hexagonal intermetallic W2Ru3Ir3 (P-6m2) by r2SCAN meta-GGA → lattice parameter along the a axis 5.478 Å, c-axis length 4.374 Å
Cr4Co3IrC2 (Cm) by SevenNet-l3i5 (machine-learned potential) → G_Hill 65.66 GPa, aggregate Young's modulus Y (VRH) 179.6 GPa, highest Gamma-point phonon wavenumber of the calculated cell 718.7 cm^-1, mixing energy relative to Cr2Ir2C and Cr2Co2C in the R-3m structure -1.874 meV atom⁻¹, Poisson's ratio (Hill) 0.368, isotropic aggregate VP 5.769 km/s
orthorhombic NiP2 (nickel diphosphide) (Pnnm) by AM05 → average DOS within approximately ±0.4 eV of the Fermi level 0.266 states/eV per atom
Ti2Si3 (Fmmm), Sb substituting for Si (site 1 of 2), 1 in 18 by r2SCAN meta-GGA → energy of substitution 0.5 eV
monoclinic intermetallic Ag8Sn3 (C2/m), (100) face, slab thickness = 13.6 Å by optB88-vdW (remark: doubtful: it includes the strain energy of another functional's geometry) → specific surface energy 0.8 J/m2
CuNb2O6 (P-1), (100) surface, 7.3 Å film by r2SCAN meta-GGA (remark: not the ground state) → largest local magnetic moment (spin contribution) 0.680 μ_B
Mg6W3O14N (Cm), close pair by PBE0 → calculated widest band gap in the vicinity of the Fermi level 2.638 eV, calculated HOMO-LUMO energy gap ΔEHL 2.638 eV
tetragonal tantalum aluminum silicide Ta4AlSi (I422) by DFT (PBEsol) → K0 208 GPa
cubic intermetallic Ti6IrPd (Pm-3) by SG4 → average DOS within approximately ±0.4 eV of the Fermi level 1.339 states/eV per atom
Sc2ZrN3, (001) film, about 10 Å thick ({110} on the underlying cubic axes), with In for the outermost Sc by r2SCAN meta-GGA → average DOS within approximately ±0.2 eV of the Fermi level 0.209 states/eV per atom
monoclinic intermetallic Ta2Mo (C2/m) by HSE06 hybrid DFT → calculated band gap 0.0 eV
tetragonal intermetallic Ti4WMn5 (P4/mmm) by DFT (PBEsol) → transverse elastic wave velocity in the polycrystal 3.184 km/s, Debye characteristic temperature from elastic data 453.1 K
NiAs-type PtSn (P63/mmc), Si_{Pt}, 1 of 16 replaced by HSE06 hybrid DFT → average DOS within approximately ±0.4 eV of the Fermi level 0.337 states/eV per atom
Ba2ScP2 (C2/c) by r²SCAN+SOC → average DOS within approximately ±0.4 eV of the Fermi level 0.594 states/eV per atom
CoNiCuAl2 (P3m1), neutral Cu vacancy, 30-atom cell by r²SCAN-L → average DOS within approximately ±0.4 eV of the Fermi level 0.629 states/eV per atom
trigonal lanthanum yttrium oxide La2YO3 (P-3m1), Y_{La}[0], 24-atom supercell, referenced to the pure elements by MACE-MPA-0 (machine-learned potential) → ΔEf 0.3 eV